{"compound": "PbInTi4N2", "space_group": "P-6m2", "method": "PET-MAD-S 1.6 (machine-learned potential)", "C44 [GPa]": 59.13, "ν_VRH": 0.266, "longitudinal sound velocity v_l (polycrystalline) [km s⁻¹]": 5.102, "transverse sound velocity v_t of the polycrystalline aggregate [km s⁻¹]": 2.881, "elastic-constant Debye temperature T_D [K]": 387.9}
{"compound": "GaIr2B", "space_group": "Cmcm", "method": "PET-OMat-S (machine-learned potential)", "average volume per atom [Å³/atom]": 12.7}
{"compound": "MgNaSb", "space_group": "P4/nmm", "system": "uniaxial strain ε = -2% along [110]", "method": "GGA-PBEsol", "remark": "doubtful", "average high-frequency dielectric constant": 9.446, "zero-frequency electronic refractive index (directional average)": 3.074}
{"compound": "Ga4In3BP8", "space_group": "P3m1", "method": "HSE", "calculated smallest valence-to-conduction band gap at the same k-point [eV]": 0.418}
{"compound": "Ti2ZrSr3O9", "space_group": "Cmmm", "system": "pressure: 6 GPa", "method": "PET-MAD-S 1.6 (machine-learned potential)", "average volume per atom [Å³/atom]": 12.3}
{"compound": "AlGaPAs", "space_group": "P3m1", "method": "QSGW", "calculated smallest valence-to-conduction band gap at the same k-point [eV]": 2.492}
{"compound": "In3Al3S2Te4", "space_group": "Cm", "system": "on the lattice of In3Ga3S2Te4", "method": "r2SCAN+D3(BJ)", "mean nearest-neighbor separation [Å]": 2.572, "Al-site bond length averaged over the 4 nearest neighbours [Å]": 2.549}
{"compound": "SO2", "space_group": "P21", "method": "QSGW", "calculated smallest valence-to-conduction band gap at the same k-point [eV]": 7.874}
{"compound": "GdCoGe3", "space_group": "I4mm", "method": "GGA-PBEsol", "average volume per atom [Å³/atom]": 17.3}
{"compound": "Hg3Be2S5", "space_group": "R3m", "system": "-1% uniaxial strain along [0001]", "method": "r²SCAN", "a-axis length [Å]": 3.850, "unit cell dimension c [Å]": 49.04, "density [g/cm³]": 6.173, "mean nearest-neighbor separation [Å]": 2.276, "smallest first-neighbour distance of beryllium [Å]": 2.030, "largest Be–ligand distance in the first coordination shell [Å]": 2.309}
{"compound": "Cu3Mo13", "space_group": "Amm2", "system": "+0.75% shear strain between [100] and [001]", "method": "r²SCAN", "mean nearest-neighbor separation [Å]": 2.643, "smallest first-neighbour distance of molybdenum [Å]": 2.661, "largest Mo–ligand distance in the first coordination shell [Å]": 3.177}
{"compound": "Pb5SnZnTe7", "space_group": "R3m", "method": "MACE-MPA-0 (machine-learned potential)", "remark": "without LO-TO splitting", "top zone-centre optical mode [cm⁻¹]": 139}